Simulation summary

Compound  Space group  Method  Result
rhombohedral CuMgIn₄S₈ (copper magnesium indium sulfide)  R3m, #160  r2SCAN  bulk modulus 75 GPa
ZnAuO2  R-3m  r2SCAN  optical reflectivity R at 450 nm 10 %; optical reflectivity R at 550 nm 14 %; optical reflectivity R at 633 nm 56 %; optical reflectivity R at 650 nm 60 %
CsCdAsS3  P21/c  r2SCAN+rVV10  elastic stiffness C44 8.9 GPa; elastic stiffness C55 14.5 GPa; elastic stiffness C66 5.7 GPa; elastic stiffness C15 -6.4 GPa; elastic stiffness C25 -1.7 GPa; elastic stiffness C35 -4.7 GPa
rhombohedral Sr₃PdPt₆B₂ (strontium palladium platinum boride)  R3̄m, #166  r2SCAN  real dielectric function ε_1(633 nm) -6.3; imaginary dielectric function ε_2(633 nm) 15
orthorhombic Ac₃SbN₂  Cmcm, #63  r2SCAN+rVV10  m_e* 0.49 m_0
orthorhombic SrAgAu intermetallic  Pnma, #62  r2SCAN  C_abs/V of a small sphere in water (400–700 nm) 30 μm²/μm³; C_abs/V of a small sphere in water (700–1350 nm) 8.4 μm²/μm³
rhombohedral TlBa₃US₆ (thallium barium uranium sulfide)  R3̄c, #167  r2SCAN+rVV10  electric field gradient V_zz at S -1.05 ×10²¹ V/m²; η of the EFG at S 0.80; magnitude of the S quadrupole coupling constant 1.76 MHz; highest S NQR frequency 0.970 MHz
tetragonal MgNb₃Ru₄ intermetallic  I4/mmm, #139  r2SCAN  Nb 4d projected DOS at the Fermi level (states/eV per Nb atom) 0.58; Ru 4d projected DOS at the Fermi level (states/eV per Ru atom) 0.33
triclinic Ag₃Zn₂Al₂ intermetallic  P1̄, #2  r2SCAN  optical reflectivity R at 450 nm 77 %; optical reflectivity R at 550 nm 76 %; optical reflectivity R at 633 nm 75 %; optical reflectivity R at 650 nm 75 %
tetragonal ThBC  P4₁22, #91  r2SCAN  number of 6d electrons per thorium atom in filled states 2.3; number of 5f electrons per thorium atom in filled states 0.6; normalized first moment of the occupied Th 5f projected density of states about E_F -2.04 eV; number of 2p electrons per boron atom in filled states 2.3; number of 2p electrons per carbon atom in filled states 3.1; normalized first moment of the occupied C 2p projected density of states about E_F -3.17 eV
triclinic BaNiScSe₃ (barium nickel scandium selenide)  P1̄, #2  HSE06  calculated smallest direct band-gap energy E_g,dir 1.21 eV
orthorhombic Cr₂MnAl intermetallic  Immm, #71  r2SCAN  average volume per atom 13.9 Å^3/atom
orthorhombic YW₃B₄ (yttrium tungsten boride)  Pmm2, #25  r2SCAN  N(E_F) 0.31 per eV per atom
tetragonal CsIF₈  P4/nmm, #129  r2SCAN shifted to the HSE06 gap  E_onset (direct absorption, α = 1/μm) 4.83 eV; calculated offset of the absorption onset above the band gap 0.76 eV; E_onset (direct absorption, α = 10/μm) 5.25 eV; direct contribution to the absorption coefficient at 589 nm 0.00 per μm; ideal PCE at 0.5 μm absorber thickness (direct transitions only) 0.0 %
K2CuCrS4  Fddd  r2SCAN+rVV10  unscreened plasma frequency 0.99 eV; rms electron group velocity at E_F 1.33 ×10⁵ m/s; ρ_0λ product 77.0 ×10⁻¹⁶ Ω m²; lowest plasma frequency ω_p 0.25 eV; maximum plasma frequency 1.46 eV; electrical resistivity times electron mean free path (ρ·λ) for transport along the best axis 37.3 ×10⁻¹⁶ Ω m²
orthorhombic Zr₃ZnC (zirconium zinc carbide)  Cmmm, #65  r2SCAN  real dielectric function ε_1(633 nm) 0.61; imaginary dielectric function ε_2(633 nm) 19
hexagonal Sc₃Ni₂RhSn₃ intermetallic  P6̄2m, #189  r2SCAN  imaginary dielectric function ε_2 (interband only) at 3 eV 15; imaginary dielectric function ε_2 (interband only) at 5 eV 8.3
trigonal KVTeO₆  P3̄1c, #163  r2SCAN  electron effective mass for density of states calculations 2.8 m_0; 300 K effective density of conduction-band states N_C 1.2e+20 cm^-3; energy separation to the next conduction band 0.00 eV; m_h* 7.6 m_0; hole density-of-states effective mass 11 m_0; valence band effective density of states N_v at 300 K 9.6e+20 cm^-3
monoclinic LaFeC₂ (lanthanum iron carbide)  Cc, #9  r2SCAN  total magnetic moment per atom 0.00 μB per atom
Ba2MnSbO6  I4/mmm  r2SCAN+U  shear modulus 87.3 GPa; Young's modulus (Y) 215 GPa; Poisson's ratio ν 0.23; density ρ 6.74 g/cm3; bulk modulus 128 GPa; universal anisotropy factor A_U 0.47
triclinic Ag₆ZnSn intermetallic  P1̄, #2  r2SCAN  CIELAB lightness L* 89; color coordinate a* 2; CIELAB b* 3; CIELAB chroma C* 3
rhombohedral SrAm₂(PO₄)₂  R3̄m, #166  r2SCAN  number of 6d electrons per americium atom in filled states 0.9; occupied Am 6d band centre relative to the VBM -7.06 eV; number of 5f electrons per americium atom in filled states 6.9; occupied Am 5f band centre relative to the VBM -0.28 eV; number of 3p electrons per phosphorus atom in filled states 1.1; occupied P 3p band centre relative to the VBM -9.10 eV
WFeGe  F-43m  r2SCAN shifted to the HSE06 gap  long-wavelength index of refraction 4.67; optical dielectric constant 21.8; refractive index n (λ = 589 nm) 6.31; E_onset (direct absorption, α = 1/μm) 1.83 eV; calculated offset of the absorption onset above the band gap 1.00 eV; E_onset (direct absorption, α = 10/μm) 2.20 eV
Mg2MnWO6  P21/c  r2SCAN+U  magnitude of the Mn quadrupole coupling constant 57.5 MHz; highest Mn NQR frequency 15.6 MHz; electric field gradient V_zz at W -9.30 ×10²¹ V/m²; η of the EFG at W 0.50